Simulation summary

formula, symmetry, case, functional, lowest optical-branch frequency at the BZ center (negative for an imaginary mode) [1/cm]
BiNb2SbS4, P-3m1, -, PET-OMAD-S (machine-learned potential), 19.36
monoclinic Cd3SnSe2Te2, Pm, at the lattice parameters of SnGe3Se2Te2, rVV10, 26.28